Calculations on GdIn2O4 in No. 166 with r2SCAN yield a crystallographic density Dx of 7.00 g/cm3, an E_hull (compound itself excluded from the hull) of 148 meV/atom, an atomization energy per atom of 5.17 eV/atom and an electronic DOS g(EF) of 0.12 per eV per atom. With r2SCAN, we obtain for Ba5CAs2 in No. 12 a crystallographic density Dx of 3.68 g/cm3, an E_hull (compound itself excluded from the hull) of 31 meV/atom, an atomization energy per atom of 3.79 eV/atom and an electronic DOS g(EF) of 0.42 per eV per atom. Calculations on TiV2O6 in Pbcn with r2SCAN+U yield a crystallographic density Dx of 4.55 g/cm3 and an E_hull (compound itself excluded from the hull) of 18 meV/atom. Calculations on diiron trisulfide (Fe2S3) in No. 36 with r2SCAN+rVV10 yield a crystallographic density Dx of 3.34 g/cm3 and an atomization energy per atom of 4.26 eV/atom. Experiment gives Fe2S3 (phase not stated) a density of 4.3 g/cm³ (293 K). With r2SCAN+rVV10, we obtain for Mn3AgAsTe2 in P4/nmm a crystallographic density Dx of 5.86 g/cm3, an E_hull (compound itself excluded from the hull) of 45 meV/atom and an atomization energy per atom of 3.50 eV/atom. Calculations on potassium monoferrite (KFeO2) in No. 159 with r2SCAN yield a crystallographic density Dx of 2.60 g/cm3, an E_hull (compound itself excluded from the hull) of 55 meV/atom and an atomization energy per atom of 4.55 eV/atom. With r2SCAN+rVV10, we obtain for SnIr2O6 in No. 58 a crystallographic density Dx of 9.98 g/cm3, an E_hull (compound itself excluded from the hull) of 57 meV/atom, an atomization energy per atom of 5.22 eV/atom and an electronic DOS g(EF) of 0.35 per eV per atom. With r2SCAN, we obtain for Tc5RuSb in No. 11 a crystallographic density Dx of 10.31 g/cm3, an E_hull (compound itself excluded from the hull) of 73 meV/atom, an atomization energy per atom of 5.74 eV/atom and an electronic DOS g(EF) of 0.82 per eV per atom.